DFT results

When an O atom (bonded to 1 In and 3 Ga; 3.16 Å from the defect) at an O vacancy (charge 0; the missing O was bonded to 2 In, 1 Ga and 1 Zn; nearest metals In at 1.8 Å, Zn at 1.9 Å, Ga at 2.2 Å, In at 2.7 Å and Zn at 3.2 Å) in InGaZnO₄ in the amorphous phase is calculated with DFT (r2SCAN) (remark: not checked against measurements; a learned potential made the glass; with the core hole its sign may differ), the initial-state O 1s binding energy relative to the average for oxygen in the defect-free film is 0.40 eV and the initial-state O 1s core-level binding energy shift relative to the same atom in the defect-free structure is 0.06 eV.

We ran RPBE on r2SCAN geometries on vacancy-mediated migration of Mn in TiC (Fm3̄m, No. 225) (on C's site, paired with a vacancy of C) (remark: not checked against measurements) and found that its impurity–vacancy binding energy (positive if attractive) is 0.11 eV.

We ran r2SCAN + Boltzmann transport with a constant mean free path on Lu₅Ge₃ (P6₃/mcm, No. 193) (r2SCAN structure) (remark: this method missed its lab check) and found that its Hall carrier density at 295 K from the absolute value of the average Hall coefficient is 0.517 ×10²² cm⁻³ and its μH/λ at 295 K (mean free path λ in nm) is 3.21 cm²/(V s).

When Al-substituting Mn at the [001] symmetric tilt Σ5 (310) grain boundary in CsCl-type RhAl (substituting on the most compressed Al site, one solute atom per 0.84 nm²) is calculated with DFT (r2SCAN) (remark: not checked against measurements), the energy change on moving the solute from a substitutional site in bulk RhAl to the segregation site is 0.35 eV.

We ran r2SCAN+rVV10 + transition-state theory with a kT/h prefactor on near-interface regular In–O bond, a-Al₂O₃ on a-In₃GaZn₂O₈ (3.3 Å into the amorphous In3GaZn2O8 from interface 2, total charge 0, reaction: In-O + H2O → In-OH + H-O) (remark: one path at one site in one model; an end point may not be fully relaxed; not checked against measurements) and found that its decadic logarithm of the forward rate constant in 1/s, corrected for zero-point energy, at 125 °C is 10.3, its decadic logarithm of the forward rate constant in 1/s, corrected for zero-point energy, at 400 °C is 11.6, its log10 of the backward rate constant in s⁻¹, including ZPE correction, at 125 °C is 5.8 and its log10 of the backward rate constant in s⁻¹, including ZPE correction, at 400 °C is 8.9.

We ran HSE06 on r2SCAN geometries on an O atom (bonded to 1 In, 1 Ga and 1 Zn; 2.51 Å from the defect) at interstitial H (charge -1; as a hydroxyl; nearest metals Zn at 2.3 Å, In at 2.6 Å, In at 2.7 Å, In at 3.0 Å and In at 3.0 Å) in a-In–Ga–Zn–O with cation ratio In:Ga:Zn = 2:1:1 (remark: such values missed their lab check; a learned potential made the glass; it may ionize in a larger cell; metals trap two of the electrons, and in HSE06 such forms are almost never as stable as charge +1) and found that its ¹⁷O quadrupolar coupling constant C_Q is 4.85 MHz.

When the initial uptake of SiCl4 with no inhibitor on dimerized Si(100) (2×1) with one Si-H bond on every dimer atom vs. a-SiO₂ with [OH] = 4.1 nm⁻² (precursor at 10 Pa) is calculated with transition-state theory on rev-vdW-DF2//r2SCAN+rVV10 (no better than guessing on published processes) (remark: this method missed its lab check on sticking probabilities; first steps on ideal surfaces, not a film's selectivity; one patch of a glass that a learned potential made; the limits are for a further step that takes 1 s or no time; the reference surface relaxed to a lower form; the slab has a lower form; this approach missed its lab check on selectivity; uptake on H-terminated Si may be too high), the lower limit of the log10 uptake rate ratio (H-terminated Si/SiO₂) at 400 °C is -6.2, the lower limit of the log10 uptake rate ratio (H-terminated Si/SiO₂) at 500 °C is -5.3, the lower limit of the log10 uptake rate ratio (H-terminated Si/SiO₂) at 600 °C is -4.6, the upper limit of the log10 uptake rate ratio, H-terminated Si vs. SiO₂, at 400 °C is -4.2, the upper limit of the log10 uptake rate ratio, H-terminated Si vs. SiO₂, at 500 °C is -3.6 and the upper limit of the log10 uptake rate ratio, H-terminated Si vs. SiO₂, at 600 °C is -3.0.

We ran r2SCAN on HSE06 geometries on a Zn substitutional complexed with a Zn substitutional in Si-I (charge +1, spin 1/2, about C2h symmetry, nucleus: Si with 4 Si at 2.34 to 2.36 Å, 2.34 Å from the atom with the most spin, mean of 4 alike) (remark: probably depends on the cell's size; sensitive to the k-mesh) and found that its spin-up minus spin-down electron count in the atom's Voronoi cell is 0.010 electrons.

When Cu substituting for Ga in zinc-blende GaP (F4̄3m, No. 216) (charge -2, no free-carrier scattering) is calculated with r2SCAN + T-matrix and Boltzmann transport (remark: this method missed its lab check on dopants that give free carriers; the defect's scattering is probably a little low; the change in the bonds probably reaches beyond the atoms calculated), the lattice thermal conductivity at 300 K for a defect concentration of 1 × 10¹⁷ cm⁻³ is 104 W m-1 K-1, the phonon thermal conductivity at 300 K and a defect density of 1 × 10¹⁸ cm⁻³ is 104 W m-1 K-1, the lattice thermal conductivity at 300 K for a defect concentration of 1 × 10¹⁹ cm⁻³ is 101 W m-1 K-1, the κph (T = 300 K, N_def = 1 × 10²⁰ cm⁻³) is 84.2 W m-1 K-1 and the κ_lat(300 K) at a defect concentration of 1×10²¹ cm⁻³ is 43.0 W m-1 K-1.

We ran PBE0-D3(BJ)/SMD//B3LYP-D4 on the HCl-assisted H₂O₂ oxidation of the Si-Si bond of the Si model cluster Si(SiH₃)(OH)₂-SiH₃ in aqueous solution (3 further explicit waters, etchant at 1 mol/L, its parts already together, multistep oxidation) (remark: this method missed its lab check; in ωB97M-V/SMD it lies below a neighboring minimum, so is no barrier from that side) and found that its G(TS1) − G(separated reactants) for Si–O bond formation with H transfer at 25 °C is 56.1 kJ/mol.

When the reaction N-H* + MoCl5 → N-MoCl4* + HCl at a full inhibitor layer of pivalic acid (bound by tBuCOOH + NH2* → C5H9O2* + NH3; 3.4 per nm²) on amorphous Si₃N₄ surface with 4.3 NH₂ nm⁻² and 4.3 NH nm⁻² (1.16 nm² cell, gas at 10 Pa) is calculated with transition-state theory on HSE06-D3(BJ)//r2SCAN+rVV10 (remark: not checked against measurements; from a constrained structure, not a true saddle; its edge-sharing tetrahedra may be unusually reactive; its electronic state is in doubt; one patch of a glass that a learned potential made; the final products' energy is unknown; the slab has a lower form; with estimated vibrations), the log10 of the net rate per site in s⁻¹ at 250 °C, ignoring competing reactions is -51.3, the log10 of the net rate per site in s⁻¹ at 400 °C, ignoring competing reactions is -40.3 and the log10 of the net rate per site in s⁻¹ at 550 °C, ignoring competing reactions is -33.3.

We ran DFT (r2SCAN) on LiTaO₃ (R3c, No. 161) (LiNbO3-type structure, in shear on (0001) along [-1100], other stresses relaxed) (remark: past the first instability in r2SCAN) and found that its relative volume change at 17.5% shear strain is 3.8 %, its relative volume change at 18.4% shear strain is 4.4 %, its relative volume change at 19.2% shear strain is 5.0 %, its relative volume change at 21% shear strain is 6.2 % and its relative volume change at 24.5% shear strain is 8.5 %.

We ran DFT (r2SCAN) on Ta (Im3̄m, No. 229) (under a constant hydrostatic pressure of 8 GPa, in tension along [100], other stresses relaxed, stress and strain counted from the hydrostatic state) and found that its transverse strain perpendicular to the loading direction and to [010] at 15% tensile strain is -5.0 %, its transverse strain perpendicular to the loading direction and to [010] at 16.5% tensile strain is -5.4 %, its transverse strain perpendicular to the loading direction and to [010] at 17.5% tensile strain is -5.8 %, its transverse strain perpendicular to the loading direction and to [010] at 18.1% tensile strain is -6.0 %, its transverse strain perpendicular to the loading direction and to [010] at 18.8% tensile strain is -6.2 % and its transverse strain perpendicular to the loading direction and to [010] at 20% tensile strain is -6.7 %.

When the reaction SiF3N(CH3)2* → N(CH3)2* + SiF3* on Co/Si-terminated CoSi(100) is calculated with optB88-vdW//rev-vdW-DF2 (remark: not checked against measurements), the ΔEr (each adsorbed species calculated separately) is -0.62 eV.

When interstitial Ru in tetragonal BaTiO3 (P4mm) is calculated with hybrid DFT (HSE06) (remark: the perfect host is probably unstable at 0 K; a lower state may be missing; this method missed its lab check on levels), the zero-phonon energy for hole capture at a centre of charge +2 is 1.82 eV, the relaxation energy for hole capture in charge state +2 is 1.10 eV, the average phonon energy for hole capture in charge state +2 is 56 meV, the lower bound on the electron–phonon coupling strength (Huang–Rhys S) for hole capture at defect charge +2 is 19.5, the classical nonradiative hole-trapping barrier (defect charge +2 before capture) is 0.12 eV and the PL peak position for radiative hole capture by the +2 charge state is 0.72 eV.

We ran harmonic transition-state theory on r2SCAN+rVV10//rev-vdW-DF2 on the elementary step SiFI₃* + * → SiI₃* + F* on NiSi₂(111) with Si termination (remark: the same calculation in rev-vdW-DF2 missed its lab check on barriers; the path may rise further; only an estimate, as no saddle converged) and found that its log10 of the rate constant of the forward reaction in s⁻¹ at 200 °C is 7.7, its log10 of the rate constant of the forward reaction in s⁻¹ at 300 °C is 8.6, its log10 of the rate constant of the forward reaction in s⁻¹ at 400 °C is 9.2, its log10 of the reverse rate constant in s⁻¹ at 300 °C, per site at unit coverages is -2.1 and its log10 of the fraction of gas-phase collisions with the surface that lead to reaction at 300 °C is -3.3.

When the gas-phase dissociative electron attachment e⁻ + IrCp(C2H4)(CO) → IrCp(C2H4)⁻ + CO is calculated with ωB97M-V//ωB97X-D3(BJ) (remark: not checked against measurements; far from the other functionals), the thermochemical threshold Eth(0 K) is 1.58 eV.

We ran ωB97M-V//ωB97X-D3(BJ) on the gas-phase dissociation Nb(NtBu)Br⁻ → NbBr⁻ + NtBu (remark: not checked against measurements; a ground state's spin is unsure) and found that its reaction energy for dissociation at 0 K is 5.67 eV.

We ran binary-encounter-Bethe (BEB) theory on Hartree-Fock orbitals with an ωB97M-V threshold on gaseous Ru(C2Me2)(CO)4 (name: (2-butyne)tetracarbonylruthenium) (remark: not checked against measurements; Hartree-Fock's electronic state may differ from DFT's) and found that its electron-impact ionisation rate coefficient for Maxwellian electrons at kT = 2 eV is 7.5e-16 m³/s, its electron-impact ionisation rate coefficient for Maxwellian electrons at kT = 3 eV is 4.9e-15 m³/s, its electron-impact ionisation rate coefficient for Maxwellian electrons at kT = 5 eV is 2.9e-14 m³/s and its electron-impact ionisation rate coefficient for Maxwellian electrons at kT = 10 eV is 1.5e-13 m³/s.

We ran hybrid DFT (HSE06) on a vacancy of Al next to a vacancy of O in θ-Al2O3 (C2/m) (charge +2, spin 3/2, on the Al site with 4 O at a mean 1.77 Å and the O site with 3 Al at a mean 1.83 Å, about Cs symmetry, nucleus: Al with 6 O at 1.85 to 1.93 Å, part of the defect, 3.52 Å from the atom with the most spin) (remark: the ground state is unsure; the isotropic part lacks core polarization) and found that its smallest-magnitude principal value of the ²⁷Al hyperfine tensor is -19.6 MHz, its principal ²⁷Al hyperfine coupling of second-largest magnitude is -20.7 MHz and its ²⁷Al principal hyperfine constant Aii (largest in magnitude) is -21.2 MHz.

When C substituting for O in wurtzite BeO is calculated with DD-RSH-CAM (remark: this charge state isn't settled), the distance between C and its nearest neighbor Be in the +1 charge state is 1.92 Å, the off-centre displacement of the C atom at charge +1 is 0.02 Å, the distance between C and its nearest neighbor Be in the 0 charge state is 1.74 Å, the off-centre displacement of the C atom at charge 0 is 0.07 Å, the distance between C and its nearest neighbor Be in the -1 charge state is 1.69 Å and the off-centre displacement of the C atom at charge -1 is 0.10 Å.

When the gas-phase reaction Zr(NMe2)4 + HF → ZrF(NMe2)3 + HNMe2 is calculated with transition-state theory on ωB97M-V//PBE0-D3(BJ) (remark: not checked against measurements; the reactants first form a complex; the barrier from the reactants' complex may be much higher), the log10 of the pseudo-first-order rate coefficient (s⁻¹) at 300 °C under 100 Pa of the co-reactant is 6.7 and the log10 of the pseudo-first-order rate coefficient (s⁻¹) at 400 °C under 100 Pa of the co-reactant is 6.1.

When gaseous RuCpH(CO) (name: carbonyl(cyclopentadienyl)hydridoruthenium) is calculated with binary-encounter-Bethe (BEB) theory on Hartree-Fock orbitals with an ωB97M-V threshold (remark: not checked against measurements; Hartree-Fock's electronic state may differ from DFT's), the total electron ionization cross section at 50 eV is 17.5 Å², the total electron ionization cross section at 70 eV is 18.7 Å², the total electron ionization cross section at 100 eV is 18.4 Å², the total electron ionization cross section at 200 eV is 15.0 Å², the total electron ionization cross section at 500 eV is 8.98 Å² and the total electron ionization cross section at 1000 eV is 5.49 Å².

When Hf₂Ge (I4/mcm, No. 140) (r2SCAN structure) is calculated with DFT (r2SCAN), the ρ₀λ product along a (constant mean free path approximation) is 30.2 ×10⁻¹⁶ Ω m², the resistivity–mean free path product for transport along c, constant-λ approximation is 10.9 ×10⁻¹⁶ Ω m² and the resistivity-mean free path product ρλ in the constant-λ approximation (from the orientationally averaged conductivity) is 19.0 ×10⁻¹⁶ Ω m².

We ran r2SCAN+rVV10 on the ligand transfer F* + HCl → Cl* + HF, which hands Cl to the added Zr atom (originally bonded to 6 F) on β-ZrF₄(100) with one added ZrF₄ unit (1.54 nm² cell) and found that its bond distance of the new Cl–Zr bond in the final state is 2.35 Å.

We ran optB88-vdW//rev-vdW-DF2 on C₂H₄* dissociation to CH₂CH* + H* on O/Mo(110) with 8.0 O atoms/nm² (1.12 nm² cell) (remark: not checked against measurements; the layer rearranges into a higher form than its reference, and a lower one may exist) and found that its ΔEr (each adsorbed species calculated separately) is 0.19 eV.

When hexagonal ZnO (P63mc) with In substituting for 2.78% of the Zn atoms (1.2×10²¹ cm⁻³) (periodic array of neutral dopants, at the undoped r2SCAN lattice, no spin-orbit coupling) is calculated with DFT (r2SCAN) (remark: the same calculation in HSE06 missed its lab check), the EF − EV is 2.292 eV, the doping-induced increase in optical bandgap is 1.197 eV, the conduction-electron optical mass m_opt is 0.480 m_0 and the bare plasma energy is 1.84 eV.

When an O vacancy in amorphous Ga-Zn oxide (Ga:Zn = 2:1) (Fermi level at the conduction band minimum, against ½O2) is calculated with HSE06 (relaxed in HSE06) (remark: a learned potential made the glass; not checked against measurements), the inter-sample standard deviation of the lowest formation energy plus the long-range migration barrier, charge state +2 is 0.14 eV.

When gaseous TiCp(NMe2) (name: (cyclopentadienyl)(dimethylamido)titanium) is calculated with ωB97X-D3(BJ), the zero-point vibrational energy is 4.505 eV.

When polar orthorhombic (Pca21) ZrO2 with In on 3.12% of the cation sites and Nb on 3.12% of the cation sites (stress-free, one quasi-random Zr30InNbO64 cell, uniform polarization reversal through the tetragonal structure) is calculated with DFT (PBEsol) (remark: the same calculation in r2SCAN+rVV10 missed its lab check; real films switch at far lower fields), the intrinsic coercive field from the maximum slope of the switching path, forward is 10.1 MV/cm and the backward intrinsic coercive field (maximum-slope estimate from the switching path) is 10.3 MV/cm.

When the decomposition of surface-bound CH₃OH to surface-bound CH₂OH and H on Rh(111) with 9.9 coadsorbed CO per nm² (1.01 nm² cell) is calculated with optB88-vdW//rev-vdW-DF2 (remark: the same calculation in rev-vdW-DF2 missed its lab check on clean surfaces' barriers; the barrier may be too high, as the path starts above the reactants' lowest state), the Ea from the adsorbed reactant is 0.98 eV, the reverse barrier referenced to the products adsorbed separately is 0.39 eV and the change in transition-state energy from the clean surface, with both energies relative to the gas is 0.11 eV.

We ran PBEsol + Boltzmann transport with a constant mean free path on CsCl-type ScZn (r2SCAN structure) (remark: the same calculation in r2SCAN missed its lab check; the mean Hall coefficient's sign depends on the scattering that is assumed) and found that its low-field ordinary Hall constant at 295 K (positive if hole-like) is 1.24 ×10⁻¹⁰ m³/C.